Computed values

[DD-PBE0 on HSE06 geometries] beta-Ga2O3 (C2/m), Be on Ga's site next to Zr on Ga's site, charge +1, spin 1/2, on the Ga site with 4 O at a mean 1.84 Å and the Ga site with 6 O at a mean 2.00 Å, about C1 symmetry: integrated spin density summed over all Be sites = -0.01 electrons, integrated spin density summed over all Ga sites = -0.01 electrons, integrated spin density summed over all O sites = 1.02 electrons, integrated spin density summed over all Zr sites = 0.00 electrons
[PBEsol on HSE06 geometries] zinc-blende silicon carbide, substitutional Be impurity at the Si site (Be(Si)), 3C polytype, charge 0, spin 1, about C2v symmetry: integrated spin density summed over all Be sites = 0.11 electrons, integrated spin density summed over all C sites = 1.73 electrons, integrated spin density summed over all Si sites = 0.16 electrons
[HSE06] diamond (carbon), substitutional Be atom (Be(C)), charge 0, spin 1, about Cs symmetry: integrated spin density summed over all Be sites = 0.23 electrons, integrated spin density summed over all C sites = 1.77 electrons